Simulation summary

| compound | space group | case | method | remark | result |
|---|---|---|---|---|---|
| triclinic Hf2Cr2C3 | P-1 | Mo substitutional on Cr, 1 out of 10 | BEEF-vdW | doubtful: it includes the strain energy of another functional's geometry | energy of substitution 0.11 eV |
| orthorhombic Zn5MnHf6 | Immm | - | HISS | - | average DOS within approximately ±0.4 eV of the Fermi level 0.310 states/eV per atom |